With optB88-vdW on rev-vdW-DF2 geometries, we obtain for an ordered monolayer of the phosphonic acid C6H7O3P (R-PO(OH)2 → RPO3H* + ½ H2, R = phenyl) on bare Cu(111) (remark: this kind of calculation missed its lab check) a packing density with the lowest energy per molecule (out of 3.64, 4.55 and 5.21) of 4.55 molecules/nm².
With r2SCAN+rVV10 on rev-vdW-DF2 geometries, we obtain for an ordered monolayer of the phosphonic acid C6H7O3P (R-PO(OH)2 → RPO3* + H2, R = phenyl) on bare (110)-oriented tungsten surface (remark: this kind of calculation missed its lab check) a packing density with the lowest energy per molecule (out of 3.54, 4.04 and 4.72) of 4.72 molecules/nm².
Calculations on an ordered monolayer of the phosphonic acid C10H6F17O3P (R-PO(OH)2 → RPO3H* + H*, R = 1H,1H,2H,2H-perfluorodecyl, H* on a surface anion) on (001) face of bare monoclinic HfO$_{2}$ with rev-vdW-DF2 (remark: this kind of calculation missed its lab check; at one density or more, includes a rearrangement of the surface; at one density or more, protons moved, so the layer isn't quite the equation's product; at one density or more, the reference surface relaxed to a lower form) yield a packing density with the lowest energy per molecule (out of 1.9, 2.53 and 3.79) of 1.90 molecules/nm².
Calculations on an ordered monolayer of the thiol C6HF5S (R-SH → RS* + H*, R = pentafluorophenyl, H* on a surface anion) on bare Cu2O(111) with rev-vdW-DF2 (remark: this kind of calculation missed its lab check; a non-stoichiometric surface may be more stable; at one density or more, the molecules pull a cation off the surface, and may etch it; at one density or more, includes a rearrangement of the surface) yield a packing density with the lowest energy per molecule (out of 2.15 and 3.23) of 2.15 molecules/nm².
With rev-vdW-DF2, we obtain for an ordered monolayer of the amine C4H11N (R-NH2 → RNH2*, R = butyl) on clean (0001) facet of α-phase Al$_{2}$O$_{3}$ (remark: this kind of calculation missed its lab check) a packing density with the lowest energy per molecule (out of 2.56, 3.41 and 5.11) of 2.56 molecules/nm².
Calculations on an ordered monolayer of the amine C18H39N (R-NH2 → RNH2*, R = octadecyl) on clean TiO$_{2}$ anatase (101) with optB88-vdW on rev-vdW-DF2 geometries (remark: this kind of calculation missed its lab check) yield a packing density with the lowest energy per molecule (out of 2.58, 3.45 and 5.17) of 2.58 molecules/nm².
With optB88-vdW on rev-vdW-DF2 geometries, we obtain for an ordered monolayer of the carboxylic acid C19H38O2 (R-COOH → RCOO* + H*, R = octadecyl, H* on a surface anion) on (001) face of bare monoclinic WO$_{3}$ (remark: this kind of calculation missed its lab check; at one density or more, protons moved, so the layer isn't quite the equation's product) a packing density with the lowest energy per molecule (out of 1.84 and 3.69) of 3.69 molecules/nm².
With BEEF-vdW on rev-vdW-DF2 geometries, we obtain for an ordered monolayer of the thiol C11H22S (R-SH → RS* + ½ H2, R = undec-10-enyl) on bare Mo(110) (remark: this kind of calculation missed its lab check) a packing density with the lowest energy per molecule (out of 3.58, 4.09 and 4.77) of 3.58 molecules/nm².
With optB88-vdW on rev-vdW-DF2 geometries, we obtain for an ordered monolayer of the phosphonic acid C12H24F3O3P (R-PO(OH)2 → RPO3H* + ½ H2, R = 12,12,12-trifluorododecyl) on bare Ru(0001) (remark: this kind of calculation missed its lab check) a packing density with the lowest energy per molecule (out of 3.17, 3.97 and 4.54) of 3.97 molecules/nm².
Calculations on an ordered monolayer of the carboxylic acid C5H10O2 (R-COOH → RCOO* + ½ H2, R = butyl) on bare (110)-oriented tantalum surface with BEEF-vdW on rev-vdW-DF2 geometries (remark: this kind of calculation missed its lab check; at one density or more, a carboxylate has bent over, and binds through its carbon too) yield a packing density with the lowest energy per molecule (out of 3.72, 4.35 and 5.21) of 4.35 molecules/nm².
With optB88-vdW on rev-vdW-DF2 geometries, we obtain for an ordered monolayer of the alkyne C6H10 (R-C≡CH → RCC* + ½ H2, R = butyl) on bare (0001)-oriented cobalt surface (remark: this kind of calculation missed its lab check) a packing density with the lowest energy per molecule (out of 3.81, 4.76 and 5.44) of 4.76 molecules/nm².